Simulation summary

Task: estimate the WC result for MnNi6Zn (space group P-6m2).
Answer: magnetic moment 0.73 μB/atom

Task: estimate the WC result for VC (vanadium carbide) (space group P$\bar{6}$m2, hexagonal).
Answer: magnetic moment 0.25 μB/atom

Task: estimate the vdW-DF-C09 result for MoNi3Co2 (space group P-6m2).
Answer: magnetic moment 0.76 μB/atom

Q: What does HSE06 give for Co$_2$MnPd intermetallic (space group P4/nmm, tetragonal)?
A: The magnetic moment is 1.89 μB/atom.

Task: estimate the WC result for AlMn (space group P4/mmm) (remark: not the ground state).
Answer: magnetic moment 0.00 μB/atom

Q: What does r2SCAN give for Gd3Cd7 (space group Cmmm)?
A: The magnetic moment is 2.27 μB/atom.

Task: estimate the r2SCAN result for NiCoAl$_4$ intermetallic (space group P3m1, trigonal).
Answer: magnetic moment 0.15 μB/atom

Task: estimate the r2SCAN result for Co$_7$Ge (cobalt germanide) (space group Fm$\bar{3}$m, cubic).
Answer: magnetic moment 1.48 μB/atom

Task: estimate the HSE06 result for HfMn$_2$Hg$_3$ intermetallic (space group P4/mmm, tetragonal).
Answer: magnetic moment 0.00 μB/atom

Task: estimate the r2SCAN result for Hf2FeIr3 (space group Cmmm).
Answer: magnetic moment 0.43 μB/atom

Task: estimate the r2SCAN result for V5Te4 (space group I4/m) (+0.75% shear strain between [001] and [110]) (remark: doubtful: the cells may be in different spin or electronic states, so their differences needn't come from the stated change).
Answer: magnetic moment 0.17 μB/atom

Q: What does r2SCAN give for LaCoPtSi$_2$ (lanthanum cobalt platinum silicide) (space group P4/nmm, tetragonal)?
A: The magnetic moment is 0.13 μB/atom.

Task: estimate the TM result for Ni$_9$AuSn$_2$ intermetallic (space group P4/mmm, tetragonal).
Answer: magnetic moment 0.19 μB/atom

Task: estimate the r2SCAN result for LaMoAl4 (space group Pmma) (on the lattice of LaFeAl4).
Answer: magnetic moment 0.16 μB/atom

Q: What does PBEsol give for MnIr$_2$Sn intermetallic (space group Fm$\bar{3}$m, cubic) (constrained to the MnIr$_2$Ga lattice)?
A: The magnetic moment is 1.20 μB/atom.

Q: What does PBEsol give for O6RuScSr2 (space group P-1) (constrained to the Sr2LaRuO6 lattice)?
A: The magnetic moment is 0.30 μB/atom.